the gas-phase reaction MoOF4 + HOSiH2OSiH2OH → MoO(OSiH2OSiH2OH)F3 + HF (second reactant: a molecular model of a pair of neighbouring silanols; surface modeled: silica) was studied in ωB97X-D3(BJ), where its H-F distance (new bond in the second product) equals 0.93 Å and its H-F Mayer bond order (new bond in the second product) equals 0.97.